First-principles data

hexagonal Ge$_4$Zr$_5$ (P6$_3$/mcm), Sc-on-Zr substitution (8-fold site), 1 out of 20 by r²SCAN+SOC => substitutional energy 0.29 eV
Ir3Ga2Al (P4/mmm), In substituting for Ga, 1 in 8 by DFT (r2SCAN) => substitutional energy 0.98 eV
cubic O$_{12}$Sr$_3$Ta$_4$ (Im$\bar{3}$), Ca-on-Sr substitution, 1 out of 6 by hybrid DFT (HSE06) => substitutional energy 0.39 eV
CaMg2Co9 (C2/m), Zn substituting for Mg, 1 in 6 by DFT (r2SCAN) => substitutional energy 0.29 eV
TiNb2Mo5 (I4/mmm), V substituting for Ti, 1 in 4 by DFT (PBEsol) => substitutional energy 0.12 eV
tetragonal C$_2$MnRuY (I$\bar{4}$m2), Co-on-Ru substitution, 1 out of 5 by PET-OMat-S (machine-learned potential) => substitutional energy -0.78 eV
orthorhombic germanium selenide, Mn-on-Ge substitution, 1 out of 16 by DFT-LDA (remark: doubtful: it includes the strain energy of another functional's geometry) => substitutional energy 0.92 eV
cubic strontium titanate (Pm$\bar{3}$m), Gd-on-Sr substitution, 1 out of 8 by SevenNet-0+D3(BJ) (machine-learned potential) (remark: doubtful: the cell's symmetry or starting geometry may have kept it from a lower structure) => substitutional energy -0.39 eV
majindeite (Mg$_2$Mo$_3$O$_8$), Mn-on-Mg substitution (4-fold site), 1 out of 4 by hybrid DFT (HSE06) (remark: doubtful: it includes the strain energy of another functional's geometry) => substitutional energy 1.09 eV
tetragonal SScZr (P4/nmm), In-on-Sc substitution, 1 out of 8 by mBEEF (remark: doubtful: it includes the strain energy of another functional's geometry) => substitutional energy 2.12 eV
tetragonal cadmium diarsenide (I4$_1$22), Mn-on-Cd substitution, 1 out of 16 by DFT (r2SCAN) => substitutional energy 0.04 eV
monoclinic CFeHfRu$_2$ (P2/m), Zr-on-Hf substitution, 1 out of 6 by DFT-LDA (remark: doubtful: it includes the strain energy of another functional's geometry) => substitutional energy 0.21 eV
tetragonal hafnium oxide, Ce-on-Hf substitution, 1 out of 8 by r²SCAN+rVV10 (remark: doubtful: it includes the strain energy of another functional's geometry) => substitutional energy 0.86 eV
3R graphite (carbon), P substitutional, 1 out of 64 by DFT-LDA (remark: doubtful: it includes the strain energy of another functional's geometry) => substitutional energy 3.42 eV
tetragonal BIrNSr (P4/nmm), C-on-N substitution, 1 out of 8 by DFT (PBEsol) => substitutional energy 3.69 eV
orthorhombic MoO$_8$TiV$_2$ (Cmm2), S-on-O substitution (site 3 of 4), 1 out of 16 by r²SCAN+D3(BJ)-ATM (remark: doubtful: it includes the strain energy of another functional's geometry) => substitutional energy 4.21 eV
hexagonal CoMg$_6$Sn$_2$ (P$\bar{6}$2m), Al-on-Mg substitution (13-fold site), 1 out of 18 by DFT (PBEsol) (remark: doubtful) => substitutional energy 0.18 eV
Mn2SnS4 (Cmmm), P substituting for S (5-fold site), 1 in 16 by PET-OMat-S (machine-learned potential) => substitutional energy 1.02 eV
rhombohedral C$_7$NbZr$_6$ (R$\bar{3}$m), Mn-on-Zr substitution (site 1 of 3), 1 out of 18 by DFT (PBEsol) => substitutional energy 3.79 eV
CoPt4Ni3Si8 (Pm), Au substituting for Pt (site 1 of 4), 1 in 8 by DFT (r2SCAN) => substitutional energy 1.99 eV
tetragonal Ga$_2$HgPo$_4$ (I$\bar{4}$2m), Al-on-Ga substitution, 1 out of 10 by r²SCAN+D3(BJ)+SOC (remark: doubtful: it includes the strain energy of another functional's geometry) => substitutional energy -0.05 eV
tetragonal Au$_8$Ti (I4/mmm), Pd-on-Au substitution (next to 11 Au and 1 Ti), 1 out of 24 by r²SCAN+SOC (remark: doubtful: it includes the strain energy of another functional's geometry) => substitutional energy -0.43 eV
hexagonal niobium disulfide (P$\bar{6}$m2), P-on-S substitution (site 3 of 4), 1 out of 24 by HSE06+D3(BJ) (remark: doubtful: the cell isn't fully relaxed) => substitutional energy 1.92 eV
CrB-type ScSi (Cmcm), Ru substituting for Si, 1 in 14 by DFT (r2SCAN) => substitutional energy 1.23 eV
triclinic CdHgSe$_4$Zn$_2$ (P1), Cu-on-Zn substitution (site 2 of 2), 1 out of 8 by hybrid DFT (HSE06) (remark: doubtful: it includes the strain energy of another functional's geometry) => substitutional energy 2.01 eV
beta-calcium nitride, Zn-on-Ca substitution, 1 out of 18 by DFT (r2SCAN) => substitutional energy 1.46 eV
MoCrC2 (P-3m1), V substituting for Cr (site 1 of 2), 1 in 8 by DFT (PBEsol) => substitutional energy -0.52 eV
tetragonal AgCuSr (I$\bar{4}$m2), Pd-on-Cu substitution, 1 out of 10 by DFT (PBEsol) => substitutional energy -0.79 eV
Co5NiS8 (F-43m), Cu substituting for Ni, 1 in 4 by r²SCAN+rVV10 => substitutional energy 0.16 eV
Na2InRhO4 (P2/m), Pb substituting for Na (site 1 of 2), 1 in 8 by N12 (remark: doubtful: it includes the strain energy of another functional's geometry) => substitutional energy 3.08 eV
tetragonal Mg$_2$O$_3$Zn (P4$_2$/mmc), Hg-on-Zn substitution, 1 out of 8 by r²SCAN+SOC => substitutional energy 2.92 eV
chalcopyrite zinc tin arsenide, Ga-on-Zn substitution, 1 out of 8 by PET-OMat-S (machine-learned potential) => substitutional energy 0.07 eV